HfNTi₂ in #65 / r2SCAN+rVV10 / electronic density of states near the Fermi level (within about 0.2 eV): 0.421 states/eV per atom / average electron speed at the Fermi level: 3.739 10⁵ m/s
BiN₂U₂ in #139, (001) in-plane biaxial strain of +0.8% / GGA-PBEsol / electronic density of states near the Fermi level (within about 0.2 eV): 1.693 states/eV per atom / spin polarization around the Fermi energy: 96.83 % / highest spin moment of any atom: 1.194 Bohr magnetons / strain energy: 1.801 meV/atom / direction-averaged in-plane stress σip (positive for tension): 1.813 GPa
MoCo2NiSi5 in Cm / OFR2 / electronic density of states near the Fermi level (within about 0.2 eV): 0.116 states/eV per atom
CuMg₂Ru in #123, (110) in-plane biaxial strain of +1% / r2SCAN-L / electronic density of states near the Fermi level (within about 0.2 eV): 0.460 states/eV per atom / average electron speed at the Fermi level: 4.440 10⁵ m/s / strain energy: 1.589 meV/atom / direction-averaged in-plane stress σip (positive for tension): 1.729 GPa
C₃CrSiTi in #156 / GGA-PBEsol / electronic density of states near the Fermi level (within about 0.2 eV): 0.417 states/eV per atom / spin polarization around the Fermi energy: 13.09 % / G_VRH: 36.03 GPa / modulus of elasticity (Hill average): 101.7 GPa / elastic stiffness constant C11: 314.3 GPa / elastic stiffness constant C12: 136.6 GPa
CuMg₃O₄ in #166 / MS-PBEl / electronic density of states near the Fermi level (within about 0.2 eV): 0.517 states/eV per atom / spin polarization around the Fermi energy: -100 % / highest spin moment of any atom: 0.657 Bohr magnetons
BiSe₃Te in #11, pressurized to 6 GPa / HSE / electronic density of states near the Fermi level (within about 0.2 eV): 0.090 states/eV per atom
BrCa₂N₂ in #15, +1% equibiaxial strain in (010), other strain components zero / GGA-PBEsol (remark: doubtful: the average over energy may be far from the value at the Fermi level itself, and can even change the other way) / electronic density of states near the Fermi level (within about 0.2 eV): 0.425 states/eV per atom
RhTi in #123, -3% uniaxial strain parallel to [001] / r²SCAN (remark: doubtful: the average over energy may be far from the value at the Fermi level itself, and can even change the other way) / electronic density of states near the Fermi level (within about 0.2 eV): 1.257 states/eV per atom
Al₆Ge₂Mn in #189 / HSE / electronic density of states near the Fermi level (within about 0.2 eV): 0.206 states/eV per atom
HgSe2 in Fm-3m / HSEsol / electronic density of states near the Fermi level (within about 0.2 eV): 0.665 states/eV per atom / average electron speed at the Fermi level: 7.841 10⁵ m/s
CoSn₂ in #140, -1.5% uniaxial strain parallel to [001] / GGA-PBEsol / electronic density of states near the Fermi level (within about 0.2 eV): 0.468 states/eV per atom / strain energy: 2.281 meV/atom / uniaxial stress (tension positive): -2.944 GPa